Computed values

- tetragonal ZrO₂, carbon substituting for zirconium: DD-RSH-CAM distance from the C atom to its nearest neighbour, O (charge +4) 1.25 Å, displacement of the C atom from the lattice site (charge +4) 1.37 Å, distance from the C atom to its nearest neighbour, O (charge +2) 1.25 Å, displacement of the C atom from the lattice site (charge +2) 1.31 Å, distance from the C atom to its nearest neighbour, O (charge 0) 1.27 Å, displacement of the C atom from the lattice site (charge 0) 0.79 Å
- wurtzite ZnO, interstitial carbon: HSE06 hybrid DFT distance from the C atom to its nearest neighbour, O (charge +4) 1.27 Å, distance from the C atom to its nearest neighbour, O (charge +2) 1.27 Å, distance from the C atom to its nearest neighbour, O (charge +1) 1.20 Å
- macedonite (TiPbO₃), carbon substituting for lead: DD-RSH-CAM (remark: this charge state isn't settled) distance from the C atom to its nearest neighbour, O (charge +2) 1.26 Å, displacement of the C atom from the lattice site (charge +2) 1.54 Å, distance from the C atom to its nearest neighbour, O (charge -2) 1.24 Å, displacement of the C atom from the lattice site (charge -2) 2.48 Å
- ZrHfO₄ (P2₁), carbon substituting for oxygen, ordered alloy, lattice site 2a, coordination shell Zr ×2, Hf ×2, O ×4 at avg. 2.38 Å: HSE06 hybrid DFT (remark: this charge state isn't settled) distance from the C atom to its nearest neighbour, O (charge +6) 1.37 Å, displacement of the C atom from the lattice site (charge +6) 1.88 Å, distance from the C atom to its nearest neighbour, O (charge +4) 1.41 Å, displacement of the C atom from the lattice site (charge +4) 1.44 Å, distance from the C atom to its nearest neighbour, O (charge +3) 1.39 Å, displacement of the C atom from the lattice site (charge +3) 1.53 Å